Computed values

At the r2SCAN on r2SCAN+rVV10 geometries level, a C atom (in C8H13Pt; bonded to 3 C and Pt) of the adsorbed product of the step Pt(MeCp)Me3 → Pt(MeCp)Me2* + Me* on O(2×2)/Ru(0001) surface with hcp-site O at 1/4 ML coverage (coverage 0.99 × 10¹⁴ cm⁻²) (remark: the product may have lower forms) shows a ground-state Bader charge of C of -0.08 e, a C Bader charge (core-hole state, incl. hole charge) of -1.21 e and an increase in the adsorbate's Bader electron population with the core hole (an overestimate of the charge transfer) of 0.75.
According to DFT-r2SCAN, a free-standing 3.94 nm thick (100) film of cubic molybdenum (Im-3m) (25 monolayers, 300 K, transport along [011]) (remark: not checked against measurements) has a ballistic conductance per unit width G/W of 39.1 G₀/nm, a ballistic Landauer conductance per cross-sectional area G/A of 0.769 ×10¹⁵ S/m², a conductance per unit cross section relative to bulk in the ballistic limit of 0.669 and a relative conductivity σ/σ_bulk (constant-τ approximation, same τ for both) of 0.430.
At the r2SCAN+rVV10 level, the reaction [C2H3O2]* + WF6 → F* + [C2H3O2]WF5* at a full inhibitor layer of acetic acid (bound by AcOH + OH* → C2H3O2* + H2O; 5.4 per nm²), less one molecule per cell, on amorphous Al2O3 with 7.2 OH per nm² (1.11 nm² cell) (remark: not checked against measurements; one patch of a glass that a learned potential made; the reference layer relaxed to a lower form; the slab has a lower form) shows a transition-state energy relative to the separated reactants of 0.08 eV, an activation barrier from the adsorbed state of 0.63 eV and a ΔEr for forming the adsorbed products from the non-interacting reactants of -0.11 eV.
According to B2GP-PLYP-D3(BJ)//ωB97X-D3(BJ), the dipolar dissociation (DD) channel e + AlH₂(CF₃) → H⁻ + [AlH(CF₃)]⁺ + e (gas phase, rearranged cation) (remark: not checked against measurements) has a thermochemical threshold at 0 K of 9.08 eV.
According to RPA@PBEsol//r2SCAN+rVV10, PH₃ on OH/H-terminated Si(100)-(2×1), one of each per dimer, with the OH groups all on one side of the dimer row (molecular adsorption, coverage 0.85 nm⁻²) (remark: not checked against measurements) has a binding energy to the surface (negative if bound) of -0.24 eV.
According to r2SCAN+rVV10, a full inhibitor layer of butyltrihydroxysilane (bound by Si(nBu)(OH)3 + OH* → SiC4H11O3* + H2O) on amorphous HfO₂ surface with an OH density of 6.7 nm⁻² (inhibitor coverage 4.2 nm⁻² (molecules), 1.19 nm² cell) (remark: this method missed its lab check on layers' densities and losses; one patch of a glass that a learned potential made; sensitive to the site; some protons have moved) has a layer-averaged reaction energy per molecule of -1.06 eV and a ΔEr of re-attaching the weakest-held molecule of -0.55 eV.
According to r2SCAN+rVV10//rev-vdW-DF2, Mo/N-terminated β-Mo₂N(001) with adsorbed Mo(NH)Br₄ (remark: the same calculation in rev-vdW-DF2 missed its lab check) has an energy of formation from Mo(s), HBr(g), NH₃(g) and H₂(g) of -7.72 eV.
According to HSE06 on r2SCAN geometries, an O atom (bonded to 2 In and 1 Ga at 1.81 to 2.12 Å) in a-InGaZnO (In:Ga:Zn = 1:2:1) (non-defective cell, melt-quench realization 1) (remark: such values missed their lab check; a learned potential made the glass) has a ¹⁷O quadrupole coupling constant (C_Q) of 4.47 MHz.
At the DFT-r2SCAN level, a Zn atom (bonded to 4 O; 3.62 Å from the defect) at an O vacancy (charge 0; the missing O was bonded to 1 In, 1 Ga and 2 Zn; nearest metals In at 1.9 Å, Zn at 2.0 Å, Zn at 2.2 Å, Ga at 2.3 Å and Zn at 3.6 Å) in underdense amorphous InGaZnO₄ of density 5.53 g/cm³ (remark: not checked against measurements; a learned potential made the glass; with the core hole its sign may differ) shows a Zn 1s binding energy shift without final-state effects, relative to the Zn average in the defect-free film of 0.08 eV and a Zn 1s BE shift (initial state only, same atom, defective minus pristine) of 0.20 eV.
At the harmonic transition-state theory on optB88-vdW//rev-vdW-DF2 level, CH₃NHCHCH₂* dissociation to CH₃NHCCH₂* + H* at the (111) surface of nickel (remark: the same calculation in rev-vdW-DF2 missed its lab check on barriers) shows a log10(k1/s⁻¹), forward step, T = 200 °C of 7.1, a log10(k1/s⁻¹), forward step, T = 300 °C of 8.1, a log10(k1/s⁻¹), forward step, T = 400 °C of 8.9, a log10 of the reverse rate coefficient in s⁻¹ per surface site at 300 °C, for unit coverages of the reacting species of 7.9 and a log10 of the reactive sticking coefficient at 300 °C of 0.0.
According to scalar-relativistic CCSD(T), a neutral Pd atom interacting with a neutral Re atom in vacuum (lowest potential curve found, separated-atom asymptote set to zero) (remark: not checked against measurements) has an interaction energy at a separation of 0.4 Å of 7765.3 eV and an interaction energy at a separation of 1 Å of 245.2 eV.
At the HSE06 on r2SCAN geometries level, a Zn atom (bonded to 4 O; 3.79 Å from the defect) at an O vacancy holding one H (charge -1; as H on metal; the missing O was bonded to 1 Ga and 2 Zn; nearest metals Zn at 1.8 Å, Zn at 2.1 Å, Zn at 2.7 Å, Zn at 2.7 Å and Ga at 2.9 Å) in amorphous GaZnO_x (Ga/Zn = 1/5) (remark: such values missed their lab check; a learned potential made the glass; metals trap two of the electrons, and in HSE06 such forms are almost never as stable as charge +1) shows a ⁶⁷Zn quadrupole coupling constant (C_Q) of -4.8 MHz.
According to r2SCAN+rVV10, hexafluoroacetylacetone (enol) adsorbed on amorphous Si3N4 with 4.3 NH2 and 4.3 NH per nm² (molecular adsorption, coverage 0.86 nm⁻²) (remark: one small patch, and a learned potential made the glass; the surface is metastable, as it has a lower form; at best metastable, as a reacted form is lower in r2SCAN+rVV10) has a total Bader charge summed over the adsorbate atoms, net of nuclear charge of -0.09 e and a vacuum level shift ΔE_vac due to adsorption of 0.36 eV.
At the r2SCAN ΔSCF on r2SCAN+rVV10 geometries level, a C atom (in CF2O; bonded to 2 F and O, and to O of the surface) of reacted COF2 (turned into CHF2O2 (with OH from the slab, on Si)) on α-cristobalite SiO₂(101) surface with 4.9 single silanol groups per nm² (coverage 0.61 × 10¹⁴ cm⁻²) (remark: its lab check passed, but had no case like this; other products may be lower) shows a C 1s core-electron binding energy (CEBE) from the adsorbate-free substrate's vacuum level on a scale anchored to one measured line of 298.57 eV.
According to r2SCAN+rVV10, an orthorhombic (Pca2_1) Hf₀.₅Zr₀.₅O₂(111) ferroelectric capacitor with Ru(0001) electrodes at zero bias (6 cation planes thick, ordered alloy, hcp Ru strained to fit the film, abrupt single-domain model, polarization counted from cubic fluorite, with 1/2 O added and 1/2 H added for each outermost cation at its top interface, polarized away from the top interface, at the interface that the polarization points away from) (remark: not checked against measurements) has a surface density of contacts between the film's H and the electrode's Ru of 6.6 per nm², a minimum distance between H in the film and Ru in the electrode of 1.72 Å, a ⟨d⟩ of H(film)–Ru(electrode) contacts of 1.91 Å, a surface density of contacts between the film's O and the electrode's Ru of 17.7 per nm², a minimum distance between O in the film and Ru in the electrode of 1.99 Å and a ⟨d⟩ of O(film)–Ru(electrode) contacts of 2.13 Å.
According to r2SCAN-D4//ωB97X-D3(BJ), the homogeneous gas-phase protolytic reaction between MoF₆ and H₂O₂ producing Mo(OOH)F₅ and HF (remark: the same calculation in ωB97M-V missed its lab check on transition metals' reaction enthalpies) has a ΔH_rxn at 298 K of -6.9 kJ/mol.
At the PBEsol + transition-state theory with r2SCAN vibrations level, Ru2Si (Pnma) (stoichiometric crystal) (remark: the same calculation in r2SCAN missed its lab check on diffusion in compounds; a lower path may exist) shows a local Arrhenius slope −kB ∂ln D/∂(1/T) at 300 °C for net-transport, non-tracer D of Ru along c of 3.65 eV, a log10 of the mass-transport (non-tracer) diffusion coefficient of Ru along the c axis in cm²/s at 100 °C of -50.4, a log10 of the mass-transport (non-tracer) diffusion coefficient of Ru along the c axis in cm²/s at 300 °C of -33.2 and a log10 of the mass-transport (non-tracer) diffusion coefficient of Ru along the c axis in cm²/s at 400 °C of -28.4.
According to DD-RSH-CAM, a Fe interstitial in zinc-blende boron arsenide has a shortest Fe–B separation, defect charge +2 of 2.14 Å, a shortest Fe–B separation, defect charge +1 of 2.09 Å and a shortest Fe–B separation, defect charge 0 of 2.08 Å.
According to optB88-vdW//rev-vdW-DF2, the reaction CH3CHO* + O* → CH3CO* + OH* on W(110) (remark: the same calculation in rev-vdW-DF2 missed its lab check) has a barrier height from the separately adsorbed reactants of 1.60 eV.
At the LAK + defect scattering theory level, a Ta dopant on a Ti site in orthorhombic titanium disilicide (Fddd) (a < b < c) (remark: not checked against measurements) shows an average residual resistivity per at.% over crystal directions, dilute limit of 1.26 μΩ cm per at.%.
At the DFT-PBEsol level, Rh self-diffusion along the coincidence interface of Rh(111) with bcc Ta(110) (near-coincidence match 6:5, rotated through 19.5°, Ta layer strained in plane by -0.4% and -2.4%) (remark: the same calculation in r2SCAN missed its lab check; an idealized interface; metastable, as the host can rebuild around the defect) shows a V_Rh migration barrier along [-101] of 1.70 eV and a V_Rh migration barrier along [1-21] of 1.70 eV.
At the DFT-r2SCAN level, an O atom (bonded to 2 In and 2 Zn at 2.01 to 2.28 Å) in a-InGaZnO (In:Ga:Zn = 2:1:2) (non-defective cell, melt-quench realization 1) (remark: such values missed their lab check; a learned potential made the glass) shows a ¹⁷O quadrupole coupling constant (C_Q) of 3.67 MHz and a quadrupole asymmetry parameter η of 0.25.
At the r2SCAN ΔSCF level, an O atom (bonded to 1 Ti at 1.80 Å and 2 Hf at 2.10 to 2.50 Å; 2.8 Å from the defect's centre; 1.9 Å into the amorphous HfO2 from the electrode's outer plane) at O on N's site (in the electrode's outer plane) in a stack of a-HfO₂ between two TiN(001) contacts (5.2 extra O/nm²) (remark: atoms' shifts narrowly missed their lab check; one small model of the interface; the stack has a lower, rebuilt form; the shift's zero is unsure by a few tenths of an eV) shows an O 1s XPS chemical shift from the mean binding energy 3–5.5 Å from the metal electrode in defect-free amorphous HfO₂ of -0.30 eV.
At the ωB97M-V/SMD//B3LYP-D4 level, TS3 (Ge(OH)₃-OGe(OH)₃ + NH₃, Ge–O cleavage path, GeO₂ cluster model, aq.) (3 further explicit waters, etchant at 1 mol/L, associative path; at this point: 2 H transfers) shows a Wiberg bond index (WBI) for the Ge-O bond to the departing group of 0.41, an IAO charge on the central Ge atom of 1.65 e and a charge of the departing O atom in the intrinsic atomic orbital basis of -0.89 e.